- BiLaO8Sb2 [C2]: DFT-HSE06 calculated least direct gap 4.60 eV